rhombohedral BaCa2LaAg4 in No. 166, La_Ca^0, supercell of 32 atoms by r2SCAN -> mean outward displacement of first-shell atoms from the defect site -0.005 angstrom, largest displacement magnitude among host-lattice atoms 0.072 angstrom
tetragonal ordered In0.5Ga0.5As in No. 115, In_Ga^0, supercell of 32 atoms by r2SCAN -> mean outward displacement of first-shell atoms from the defect site 0.129 angstrom, largest displacement magnitude among host-lattice atoms 0.139 angstrom
tetragonal Sc2FeAu in No. 123, Fe_Au^0, supercell of 32 atoms by r2SCAN (remark: doubtful: the cells may be in different spin or electronic states, so their differences needn't come from the stated change) -> mean outward displacement of first-shell atoms from the defect site -0.064 angstrom, largest displacement magnitude among host-lattice atoms 0.215 angstrom
orthorhombic Co13Ni3 in No. 38, V_Ni^0 (next to 9 Co and 3 Ni), supercell of 32 atoms by r2SCAN -> mean outward displacement of first-shell atoms from the defect site -0.033 angstrom, largest displacement magnitude among host-lattice atoms 0.074 angstrom
hexagonal Mg2RuSn in No. 194, Sn_Mg^0, supercell of 32 atoms by r2SCAN -> mean outward displacement of first-shell atoms from the defect site 0.013 angstrom, largest displacement magnitude among host-lattice atoms 0.127 angstrom
tetragonal MgMoPt6 in No. 123, Mg_Pt^0 (next to 4 Mo and 8 Pt), supercell of 32 atoms by r2SCAN -> mean outward displacement of first-shell atoms from the defect site -0.007 angstrom, largest displacement magnitude among host-lattice atoms 0.070 angstrom
Zr6RhAl2 in P-62m, neutral Zr-on-Al antisite, 27-atom cell by r2SCAN -> mean outward displacement of first-shell atoms from the defect site 0.053 angstrom, largest displacement magnitude among host-lattice atoms 0.082 angstrom
tetragonal YRu2Ga2B in No. 123, V_Ga^0, supercell of 24 atoms by r2SCAN -> mean outward displacement of first-shell atoms from the defect site 0.033 angstrom, largest displacement magnitude among host-lattice atoms 0.076 angstrom
trigonal ordered In0.75Al0.25Sb in No. 156, Sb_In^0 (site 1 of 3), supercell of 32 atoms by r2SCAN -> mean outward displacement of first-shell atoms from the defect site 0.125 angstrom, largest displacement magnitude among host-lattice atoms 0.135 angstrom
tetragonal FeCo2PdNi4 in No. 115, Fe_Pd^0, supercell of 32 atoms by r2SCAN -> mean outward displacement of first-shell atoms from the defect site -0.033 angstrom, largest displacement magnitude among host-lattice atoms 0.045 angstrom
monoclinic In6GaAs2Sb5 in No. 8, Sb_As^0 (next to 1 Ga and 3 In), supercell of 42 atoms by r2SCAN -> mean outward displacement of first-shell atoms from the defect site 0.138 angstrom, largest displacement magnitude among host-lattice atoms 0.145 angstrom
rhombohedral Ca5Y3S8 in No. 166, V_Ca^0 (site 2 of 3), supercell of 32 atoms by r2SCAN -> mean outward displacement of first-shell atoms from the defect site 0.039 angstrom, largest displacement magnitude among host-lattice atoms 0.063 angstrom